Computed values

Compound & Symmetry & Method & Hardness (Vickers, empirical estimate) [GPa] & Aggregate compressional wave velocity V$_P$ [km s⁻¹] & Speed of sound (shear waves, polycrystal) [km s⁻¹] & Debye temperature derived from elastic moduli [K] \\
\hline
Ge7C & P-43m & PBE & 7.258 & 5.090 & 3.025 & 364.0 \\
Al$_3$As$_3$In$_3$P$_2$Sb & #157 & PBE & 4.685 & 4.766 & 2.661 & 296.4 \\